DFT results

Q: What does ωB97M-V//ωB97X-D3(BJ) give for the gas-phase protolysis Al(C2H5)F2 + HF → AlF3 + C2H6 (remark: this method missed its lab check on activation energies)?
A: The enthalpy of the singlet transition state relative to the separated reactants at 298 K is -23.4 kJ/mol.